- ZrPdCuGa (F-43m, cubic): DFT-r2SCAN shear modulus 26.8 GPa, Young's modulus (Y) 75.8 GPa, Poisson ratio 0.42, crystallographic density Dx 8.76 g/cm^3, hydrostatic bulk modulus 152 GPa, elastic anisotropy (universal index) 3.3
- Tl-1212 TlBa₂YCu₂O₇: DFT-r2SCAN shear modulus 59.2 GPa, Young's modulus (Y) 151 GPa, Poisson ratio 0.28, crystallographic density Dx 7.21 g/cm^3, hydrostatic bulk modulus 111 GPa, elastic anisotropy (universal index) 0.37
- ZnMnF₄ (Pnc2, orthorhombic): r2SCAN+U shear modulus 29.0 GPa, Young's modulus (Y) 78.9 GPa, Poisson ratio 0.36, crystallographic density Dx 4.48 g/cm^3, hydrostatic bulk modulus 94.0 GPa, elastic anisotropy (universal index) 0.73
- BaScSi (P4/nmm, tetragonal): DFT-r2SCAN shear modulus 19.2 GPa, Young's modulus (Y) 49.5 GPa, Poisson ratio 0.29, crystallographic density Dx 3.97 g/cm^3, hydrostatic bulk modulus 38.9 GPa, elastic anisotropy (universal index) 1.4